Calculated properties

Compound	Space group	Case	Functional	Remark	Result
LaGe5	No. 71	ε_biax = +2.25% in the (100) plane, all other strains zero	PET-OMat-S (machine-learned potential)	-	softest optical mode frequency at q = 0 (negative if unstable) 53.79 cm-1
In2Ga3P2As3	Imm2	+2% biaxial strain in the (001) plane	PET-MAD-S 1.6 (machine-learned potential)	without LO-TO splitting	highest Γ-point phonon frequency 336 cm-1
BaSrFe2C6	No. 225	-	PBEsol+DMFT	-	maximum long-time d-shell magnetic moment in the paramagnetic phase 0.317 μ_B; largest instantaneous d-shell magnetic moment 1.677 μ_B; quasi-particle mass in units of the bare band mass 1.117
NaRhGa	No. 129	-	hybrid DFT (HSE06)	-	mean atomic volume 21 Å^3/atom